Calculations on a neutral Sn_Te center (next to 6 Sn) in Sn2GeSeTe2 in P3m1 (periodic cell with 24 atoms) with SCAN yield a calculated gap between filled and empty levels of 0.000 eV.
With r2SCAN, we obtain for a (1 0 0) slab of ordered Ta0.5Nb0.5N in Imm2 (slab thickness = 5.9 Å) a work function of 4.32 eV.
With PBE, we obtain for a Pb_Tl center in CsTlClBr in P4mm (substituted fraction x = 1/8) (remark: doubtful) a mean distance from the doped site to its nearest neighbour of 2.748 Å.
With r2SCAN, we obtain for a (1 1 0) slab of Ni2ZnGa in P4/mmm (slab thickness = 6.1 Å) (remark: doubtful: it includes the strain energy of another functional's geometry) a surface energy of 1.43 J/m2.